Computed values

Task: estimate the r2SCAN+U, with HSE06's ε∞ result for BaFe2O4 [No. 36].
Answer: εs 11.1

Measurements on Bi2Te3 (phase not stated) find a static permittivity of 290 (in the basal plane, 15 K).
Task: estimate the r2SCAN+rVV10 result for Bi2Te3 [No. 12].
Answer: εs 62.4

Task: estimate the r2SCAN0 result for Sr3Ga4O9 [No. 2].
Answer: εs 8.8

Q: What does r2SCAN+U, with HSE06's ε∞ give for MnUO4 [Imma]?
A: The εs is 16.4.